* Ta2Co2Al (P4/mbm): TPSS DOS within ~0.2 eV of EF 0.622 states/eV per atom
* TiZrNiSi3 (Amm2): PBEsol DOS within ~0.2 eV of EF 0.571 states/eV per atom
* HfTaS2Se2 (C2/m), -1.5% (100) biaxial strain: r²SCAN+D3(BJ) DOS within ~0.2 eV of EF 0.325 states/eV per atom, E(ε) − E(0) 5.854 meV per atom, average of the two in-plane principal stresses (tension taken as positive) -2.828 GPa
* V5Co (Cmmm), ε_biax = +1.5% in the (001) plane, all other strains zero: PBEsol DOS within ~0.2 eV of EF 0.973 states/eV per atom, E(ε) − E(0) 7.514 meV per atom, average of the two in-plane principal stresses (tension taken as positive) 6.574 GPa
* MoCu3Co2 (P-6m2): PBEsol DOS within ~0.2 eV of EF 0.993 states/eV per atom, spin polarization near the Fermi level -46.98 %, largest on-site spin moment 1.647 Bohr magnetons, orbital part of the moment on the most strongly magnetic element 0.075 Bohr magnetons
* LiYbAg2Sb2 (P-3m1), -1.5% (0001) biaxial strain: r²SCAN+SOC (remark: doubtful: the average over energy may be far from the value at the Fermi level itself, and can even change the other way) DOS within ~0.2 eV of EF 1.840 states/eV per atom
* La2Cu2PbSn (P-6m2), +0.8% (0001) biaxial strain: LDA DOS within ~0.2 eV of EF 0.308 states/eV per atom, E(ε) − E(0) 1.420 meV per atom, average of the two in-plane principal stresses (tension taken as positive) 1.126 GPa
* Cu4Ag3Sn3 (P3m1): OFR2 (remark: doubtful) DOS within ~0.2 eV of EF 0.369 states/eV per atom
* Pd6Se (R-3m), cell parameters taken from Pd6Te: PBEsol DOS within ~0.2 eV of EF 0.809 states/eV per atom
* NbMoCr2N2 (P4mm), -1.5% (001) biaxial strain: TPSS DOS within ~0.2 eV of EF 0.383 states/eV per atom
* gamma-MoNi3: PBEsol DOS within ~0.2 eV of EF 0.792 states/eV per atom
* YZn2Ga2 (I4/mmm): LDA (VWN) DOS within ~0.2 eV of EF 0.245 states/eV per atom
* BaAuSn3 (I4mm), -2% (001) biaxial strain: PBEsol DOS within ~0.2 eV of EF 0.232 states/eV per atom, E(ε) − E(0) 5.570 meV per atom, average of the two in-plane principal stresses (tension taken as positive) -1.742 GPa
* PtB (I4/mmm), applied [110]–[001] shear of +3.6%: PBEsol DOS within ~0.2 eV of EF 0.096 states/eV per atom, E(ε) − E(0) 3.040 meV per atom, shear component of the stress tensor 1.992 GPa
* Ta2Zn (Fmmm): SCAN DOS within ~0.2 eV of EF 0.713 states/eV per atom, ⟨vF⟩ 4.740 10⁵ m/s
* Nb2MoTe6 (C2/m): r²SCAN+rVV10 (remark: doubtful) DOS within ~0.2 eV of EF 0.295 states/eV per atom
* Ni: OFR2 DOS within ~0.2 eV of EF 1.478 states/eV per atom, ⟨vF⟩ 3.040 10⁵ m/s, spin polarization near the Fermi level -78.31 %, largest on-site spin moment 0.678 Bohr magnetons [lab value: ordered moment = 0.6 μB (fcc, for Ni, 0 K, neutron diffraction)]
* FePt2Pd (Pmmm), cell parameters taken from FePt2Ni: HSE06 DOS within ~0.2 eV of EF 0.348 states/eV per atom, spin polarization near the Fermi level -13.07 %, largest on-site spin moment 3.674 Bohr magnetons
* Sc3Pd2Hg (P4/mmm): BEEF-vdW DOS within ~0.2 eV of EF 0.816 states/eV per atom
* CoCuAl2 (I4/mmm), +2% [110] uniaxial strain: PBEsol DOS within ~0.2 eV of EF 0.482 states/eV per atom, E(ε) − E(0) 1.694 meV per atom, applied uniaxial stress (σ > 0 for tension) 2.072 GPa
* NbRu8 (I4/mmm): PBEsol DOS within ~0.2 eV of EF 1.101 states/eV per atom
* Ge3Si3C4 (R3m): PBEsol DOS within ~0.2 eV of EF 0.218 states/eV per atom
* SrRhIrGe2 (I-4m2), +1% (110) biaxial strain: PBEsol DOS within ~0.2 eV of EF 0.282 states/eV per atom, E(ε) − E(0) 2.295 meV per atom, average of the two in-plane principal stresses (tension taken as positive) 2.069 GPa
* VCuSn2 (P4/mmm): PBEsol+SOC (remark: not the ground state; doubtful) DOS within ~0.2 eV of EF 0.883 states/eV per atom